First-principles data

amorphous SiO2 with 4.1 OH per nm², tetrakis(tert-butoxo)hafnium adsorbed on a full inhibitor layer of (dimethylamino)trimethylsilane (bound by SiMe3(NMe2) + H* → SiC3H9* + C2H7N; 2.8 per nm²), 1.45 nm² cell; transition-state theory on ωB97M-V//r2SCAN+rVV10 (remark: not checked against measurements; one patch of a glass that a learned potential made; the slab has a lower form; with estimated vibrations); base-10 logarithm of the rate constant for desorption of the intact molecule in s⁻¹ at 150 °C: 11.0; base-10 logarithm of the rate constant for desorption of the intact molecule in s⁻¹ at 250 °C: 12.9
W (110), bare, HfCl4 adsorbed on a full inhibitor layer of bis(dimethylamino)dimethylsilane (bound by SiMe2(NMe2)2 → SiC4H12N* + C2H6N*; 1.3 per nm²), 1.48 nm² cell; transition-state theory on r2SCAN+rVV10 (remark: not checked against measurements; it binds more strongly between the inhibitors; rates may be too high at low temperature; with estimated vibrations); base-10 logarithm of the rate constant for desorption of the intact molecule in s⁻¹ at 150 °C: 12.5